Within rev-vdW-DF2//r2SCAN+rVV10, the reaction Hf(NMe2)4 → Hf(NMe2)3* + NMe2* (Hf(NMe2)4 = tetrakis(dimethylamido)hafnium) at a full inhibitor layer of phenol (bound by phenol → C6H5O* + ½ H2; 2.7 per nm²) on bare W(110) surface (1.48 nm² cell) (remark: not checked against measurements) is found to have an apparent activation energy relative to the separated reactants of 0.61 eV, a barrier height measured from the adsorbed state of 1.46 eV, an ETS(inhibited) − ETS(uninhibited), each at its best site of 3.61 eV and a reaction energy with the products still adsorbed, referenced to the separated reactants of -0.29 eV. The reaction HfCl4 → HfCl3* + Cl* at a full inhibitor layer of butanethiol (bound by BuSH → C4H9S* + H*; 3.6 per nm²), less one molecule per cell, on bare CoSi2(111), ending in a Si-Co-Si trilayer (1.10 nm² cell) was studied in rev-vdW-DF2//r2SCAN+rVV10 (remark: not checked against measurements; the top may be a constrained point on the way into the layer), where its apparent activation energy relative to the separated reactants equals -0.26 eV and its ETS(inhibited) − ETS(uninhibited), each at its best site equals 0.54 eV. Within optB88-vdW//r2SCAN+rVV10, the reaction O-H* + Ru(EtCp)2 → O-Ru(EtCp)* + EtCpH (Ru(EtCp)2 = bis(ethylcyclopentadienyl)ruthenium) at a full inhibitor layer of aniline (bound by aniline + OH* → C6H6N* + H2O; 4.9 per nm²), less one molecule per cell, on hydroxylated w-ZnO(0001) with 5.6 bridging OH nm⁻² (1.44 nm² cell) (remark: not checked against measurements; from a constrained structure, not a true saddle; the polar slab has an unscreened field) is found to have an apparent activation energy relative to the separated reactants of 4.80 eV, a barrier height measured from the adsorbed state of 5.69 eV and an ETS(inhibited) − ETS(uninhibited), each at its best site of 4.20 eV. The reaction Ir(MeCp)(chd) → Ir(MeCp)* + chd* (Ir(MeCp)(chd) = (1,3-cyclohexadiene)(methylcyclopentadienyl)iridium) on bare Ru(0001) surface (1.01 nm² cell) was studied in rev-vdW-DF2//r2SCAN+rVV10 (remark: r2SCAN+rVV10 missed its lab check on barriers; crowded by its periodic images; the saddle covers only part of the step), where its apparent activation energy relative to the separated reactants equals -1.78 eV. Within optB88-vdW//r2SCAN+rVV10, the reaction N-H* + MoO2Cl2 → N-MoOCl2(OH)* on θ-TaN(0001) slab with a complete layer of NH sitting where the next N atoms would be (0.89 nm² cell) (remark: r2SCAN+rVV10 missed its lab check on barriers; its electronic state is in doubt) is found to have an apparent activation energy relative to the separated reactants of 0.23 eV. Within HSE06-D3(BJ)//r2SCAN+rVV10, the reaction O-H* + MoO2Cl2 → O-MoO2Cl* + HCl at a full inhibitor layer of (dimethylamino)dimethyl(3,3,3-trifluoropropyl)silane (bound by SiMe2(C2H4CF3)(NMe2) + H* → SiC5H10F3* + C2H7N; 1.8 per nm²) on amorphous Al2O3 film surface with an areal OH density of 7.2/nm² (1.11 nm² cell) (remark: not checked against measurements; from a constrained structure, not a true saddle; one patch of a glass that a learned potential made; the slab has a lower form) is found to have an apparent activation energy relative to the separated reactants of 0.32 eV and a barrier height measured from the adsorbed state of 0.81 eV. Within rev-vdW-DF2//r2SCAN+rVV10, the reaction [C6H5O]* + HfCl4 → Cl* + [C6H5O]HfCl3 at a full inhibitor layer of phenol (bound by phenol → C6H5O* + H*; 1.7 per nm²) on a-Si3N4 with 4.3 NH2/nm² and 4.3 NH/nm² (1.16 nm² cell) (remark: not checked against measurements; its edge-sharing tetrahedra may be unusually reactive; one patch of a glass that a learned potential made; the slab has a lower form) is found to have an apparent activation energy relative to the separated reactants of 0.24 eV, a barrier height measured from the adsorbed state of 1.94 eV, a reaction energy with the products still adsorbed, referenced to the separated reactants of -0.57 eV and a reaction energy between isolated reactants and isolated products of 0.33 eV. The reaction LaCp3 → La(C5H5)2* + C5H5* (LaCp3 = tris(cyclopentadienyl)lanthanum) at a full inhibitor layer of aniline (bound by aniline → C6H6N* + ½ H2; 4.5 per nm²), less one molecule per cell, on TiN(100) (clean surface) (1.78 nm² cell) was studied in optB88-vdW//r2SCAN+rVV10 (remark: not checked against measurements; from a constrained structure, not a true saddle; its electronic state is in doubt; the inhibitors move aside, over an unknown barrier), where its apparent activation energy relative to the separated reactants equals 4.22 eV, its barrier height measured from the adsorbed state equals 5.44 eV and its ETS(inhibited) − ETS(uninhibited), each at its best site equals 5.05 eV. Within optB88-vdW//r2SCAN+rVV10, the reaction HfCl4 → HfCl3* + Cl* at a full inhibitor layer of dichlorodimethylsilane (bound by SiMe2Cl2 + H* → SiC2H6Cl* + HCl; 3.3 per nm²), less one molecule per cell, on amorphous HfO2 with 6.7 OH per nm² (1.19 nm² cell) (remark: not checked against measurements; an unconfirmed saddle; one patch of a glass that a learned potential made) is found to have an apparent activation energy relative to the separated reactants of 0.08 eV, a barrier height measured from the adsorbed state of 1.18 eV and an ETS(inhibited) − ETS(uninhibited), each at its best site of 2.08 eV. The reaction O-H* + HfCl4 → O-HfCl3* + HCl at a full inhibitor layer of 3-hexyne (bound by hexyne + H* → C6H11*; 2.8 per nm²), less one molecule per cell, on wurtzite-type CoO(0001) surface with a bridging OH coverage of 5.7 nm⁻² (model of the native oxide of Co) (1.40 nm² cell) was studied in HSE06-D3(BJ)//r2SCAN+rVV10 (remark: not checked against measurements; from a constrained structure, not a true saddle; the products lie above the transition state), where its apparent activation energy relative to the separated reactants equals -2.26 eV and its ETS(inhibited) − ETS(uninhibited), each at its best site equals 0.45 eV. The reaction HfCl4 → HfCl3* + Cl* at a full inhibitor layer of phenylphosphonic acid (bound by PhPO3H2 → PC6H6O3* + ½ H2; 4.7 per nm²) on bare Cu(111) (1.48 nm² cell) was studied in r2SCAN+rVV10 (remark: not checked against measurements; the inhibitors move aside, over an unknown barrier; the top may be a constrained point on the way into the layer), where its apparent activation energy relative to the separated reactants equals 2.56 eV and its ETS(inhibited) − ETS(uninhibited), each at its best site equals 3.67 eV. The reaction [C2H3O2]* + MoCl5 → Cl* + [C2H3O2]MoCl4* at a full inhibitor layer of acetic acid (bound by AcOH + OH* → C2H3O2* + H2O; 4.1 per nm²), less one molecule per cell, on amorphous MoO3 with 4.1 OH/nm² (model of the native oxide on Mo) (1.46 nm² cell) was studied in optB88-vdW//r2SCAN+rVV10 (remark: not checked against measurements; a structure isn't fully relaxed; an unconfirmed saddle; one patch of a glass that a learned potential made; the reference layer relaxed to a lower form), where its apparent activation energy relative to the separated reactants equals 0.24 eV. The reaction C4H10O3P* + H2 → BuPO3H2 + H* at a full inhibitor layer of butylphosphonic acid (bound by BuPO3H2 → PC4H10O3* + ½ H2; 5.9 per nm²) on bare Mo(110) (1.54 nm² cell) was studied in r2SCAN+rVV10 (remark: this method missed its lab check on layers' densities and losses; a higher saddle may lie on the way; a lower path may exist; other bonds change too), where its apparent activation energy relative to the separated reactants equals 1.08 eV and its largest barrier from a minimum on the path itself equals 1.59 eV. The reaction O-[C3H9Si]* + HfCl4 → O-HfCl3* + [C3H9Si]Cl at a full inhibitor layer of (dimethylamino)trimethylsilane (bound by SiMe3(NMe2) + H* → SiC3H9* + C2H7N; 3.3 per nm²) on Si0.5Ge0.5(100) with OH on the Si end and H on the Ge end of each dimer, placed on alternate sides of the row (1.22 nm² cell) was studied in rev-vdW-DF2//r2SCAN+rVV10 (remark: not checked against measurements; a higher saddle may lie on the way; one random arrangement of the alloy), where its apparent activation energy relative to the separated reactants equals 2.41 eV and its barrier height measured from the adsorbed state equals 2.71 eV. The reaction Si-H* + MoCl5 → Si-Cl* + MoHCl4 at a full inhibitor layer of (dimethylamino)trimethylsilane (bound by SiMe3(NMe2) + H* → SiC3H9* + C2H7N; 3.4 per nm²) on Si(100)-(2×1) surface with one OH and one H per dimer and all OH groups aligned on one side of the row (1.18 nm² cell) was studied in r2SCAN+rVV10 (remark: not checked against measurements; from a constrained structure, not a true saddle), where its apparent activation energy relative to the separated reactants equals 3.25 eV, its barrier height measured from the adsorbed state equals 3.91 eV and its ETS(inhibited) − ETS(uninhibited), each at its best site equals 3.66 eV. The reaction O-H* + Ru(tmm)(CO)3 → O-Ru(CO)3(tmm·H)* (Ru(tmm)(CO)3 = tricarbonyl(trimethylenemethane)ruthenium) at a full inhibitor layer of phenylphosphonic acid (bound by PhPO3H2 + OH* → PC6H6O3* + H2O; 3.4 per nm²), less one molecule per cell, on amorphous SiO2 film surface with an areal OH density of 4.1/nm² (1.45 nm² cell) was studied in r2SCAN+rVV10 (remark: not checked against measurements; one patch of a glass that a learned potential made; the slab has a lower form), where its apparent activation energy relative to the separated reactants equals 0.80 eV, its barrier height measured from the adsorbed state equals 1.61 eV, its ETS(inhibited) − ETS(uninhibited), each at its best site equals 0.64 eV and its reaction energy with the products still adsorbed, referenced to the separated reactants equals -0.03 eV. The reaction Hf(NMe2)4 → C8H23HfN4* + H* (by C-H scission; Hf(NMe2)4 = tetrakis(dimethylamido)hafnium) at a full inhibitor layer of butylphosphonic acid (bound by BuPO3H2 → PC4H10O3* + ½ H2; 4.8 per nm²) on bare Pt(111) surface (1.67 nm² cell) was studied in optB88-vdW//r2SCAN+rVV10 (remark: not checked against measurements; from a constrained structure, not a true saddle; its electronic state is in doubt; other bonds change too), where its apparent activation energy relative to the separated reactants equals 5.23 eV, its barrier height measured from the adsorbed state equals 6.61 eV and its ETS(inhibited) − ETS(uninhibited), each at its best site equals 8.14 eV. The reaction O-H* + HfCl4 → O-HfCl3* + HCl at a full inhibitor layer of butanethiol (bound by BuSH + OH* → C4H9S* + H2O; 5.8 per nm²), less one molecule per cell, on hexagonal La2O3(0001) surface with a hydroxyl density of 10.0 OH/nm² (1.20 nm² cell) was studied in r2SCAN+rVV10 (remark: not checked against measurements; from a constrained structure, not a true saddle; the slab has a lower form; the surface has many forms, and lower ones may exist; the true top may be higher), where its apparent activation energy relative to the separated reactants equals -0.03 eV, its barrier height measured from the adsorbed state equals 0.53 eV and its ETS(inhibited) − ETS(uninhibited), each at its best site equals 2.44 eV. The reaction MoCl5 → MoCl4* + Cl* at a full inhibitor layer of (dimethylamino)trimethylsilane (bound by SiMe3(NMe2) → SiC5H14N* + ½ H2; 2.0 per nm²) on bare Rh(111) surface (0.99 nm² cell) was studied in optB88-vdW//r2SCAN+rVV10 (remark: not checked against measurements; an unconfirmed saddle; its electronic state is in doubt; r2SCAN+rVV10's magnetism here may be an artefact; the inhibitors move aside, over an unknown barrier), where its apparent activation energy relative to the separated reactants equals -3.07 eV, its barrier height measured from the adsorbed state equals 0.38 eV and its ETS(inhibited) − ETS(uninhibited), each at its best site equals 1.01 eV.